{"formula": "bare Ru(0001) surface", "case": "surface Ru atom (bonded to 9 Ru, and to N of the adsorbate; 0.1 Å above the adsorbate-free surface's top heavy atom; one of 2 alike) beside the adsorbed product of the step Hf(NMe2)4 → Hf(NMe2)3* + NMe2*, coverage 0.99 × 10¹⁴ cm⁻²", "xc": "PBEsol ΔSCF on r2SCAN+rVV10 geometries", "remark": "its lab check passed, but had no case like this; the product may have lower forms", "Ru 3d5/2 binding energy (referenced to the Fermi level, calibrated to one measured line) [eV]": 279.79, "Ru 3d5/2 core-level shift with respect to the substrate line [eV]": -0.20}
{"formula": "clean RuAl(110)", "case": "surface Ru atom (bonded to 6 Al and 4 Ru, and to F of the adsorbate; 0.1 Å above the adsorbate-free surface's top heavy atom; one of 3 alike) beside reacted WF6 (split into F4W (on Al and Ru) and 2 × F (on Al and Ru)), coverage 1.00 × 10¹⁴ cm⁻²", "xc": "PBEsol ΔSCF on r2SCAN+rVV10 geometries", "remark": "its lab check passed, but had no case like this; its calibration, in a metal, may not carry over; other products may be lower", "Ru 3d5/2 binding energy (referenced to the Fermi level, calibrated to one measured line) [eV]": 278.65}